DFT results

orthorhombic Zn$_{3}$O$_{2}$Se [Cmc2$_{1}$] by r2SCAN+rVV10 => density 5.86 g/cc, energy above the lowest-energy combination of other phases 68 meV per atom, cohesive energy per atom 3.56 eV atom⁻¹